r²SCAN run on BaAg2TiF8 (P2/m, no. 10), biaxial ε∥ = -1.5%, (100) plane (remark: doubtful: two programs disagree under PBEsol) finished: d_min(Ba–first shell) = 2.620 angstrom, d_max from Ba to its first coordination shell = 2.706 angstrom
r²SCAN run on ordered Ba0.5Sr1.5MgAs2 (Cm, no. 8) finished: d_min(Ba–first shell) = 3.161 angstrom, d_max from Ba to its first coordination shell = 3.450 angstrom
HSE run on Ruddlesden-Popper Ba2ZrO4, +6.75% shear deformation between [110] and [001] (remark: doubtful: two programs disagree under PBEsol) finished: d_min(Ba–first shell) = 2.629 angstrom
r²SCAN run on Ba3Mg2As4 (C2/m) finished: d_min(Ba–first shell) = 3.291 angstrom, d_max from Ba to its first coordination shell = 3.647 angstrom